Compound  Case  Functional  Remark  Result
unsupported 6-cation-layer HfO$_2$ (101) slab cleaved from the tetragonal P42/nmc phase  indexed on a 3.6 × 3.6 × 5.2 Å cell, bare, doped with 1 La for Hf and 1 interstitial H per 45 Å² cell, dopants in the middle layers  r²SCAN+rVV10  not checked against measurements; the doped film is only metastable; the k-mesh can miss a band edge  ionisation energy (face with the higher vacuum level) 7.14 eV; ionisation energy (face with the lower vacuum level) 6.93 eV; electron affinity (face with the higher vacuum level) 2.65 eV; electron affinity (face with the lower vacuum level) 2.43 eV; computed band gap (counting any surface states) 4.49 eV
10-cation-layer free-standing (11$\bar{2}$0) slab of hexagonal wurtzite AlN (P63mc)  pristine surface  r²SCAN+rVV10  the same calculation in HSE06 missed its lab check; the k-mesh can miss a band edge  ionisation energy (from the bulk band edge, mean of both faces) 6.22 eV
vacuum-separated HfO$_2$ (111) slab containing 5 cation planes and constructed from the non-centrosymmetric orthorhombic structure (space group Pca2_1)  polar axis c, in-plane lattice relaxed, with areas as cut, with 1 × (OH⁻ added on the positive face and H⁺ added on the negative face) per 45 Å² cell  r²SCAN+rVV10  not checked against measurements; sensitive to the arrangement of H; the k-mesh can miss a band edge  ionisation energy (polarization's positive face) 6.46 eV; ionisation energy (polarization's negative face) 6.42 eV; electron affinity (polarization's positive face) 1.80 eV; electron affinity (polarization's negative face) 1.76 eV; computed band gap (counting any surface states) 4.66 eV
freestanding (010)-oriented monoclinic ZrO$_2$ (P21/c) thin film with a thickness of 6 cation layers  after replacement of 2 O with 2 NH per 27 Å² on each of the two surfaces  one-shot HSE06 on r²SCAN+rVV10 orbitals and geometries  not checked against measurements; sensitive to the arrangement of H; the k-mesh can miss a band edge  ionisation energy (mean of both faces) 6.58 eV; electron affinity (mean of both faces) 1.56 eV; computed band gap (counting any surface states) 5.03 eV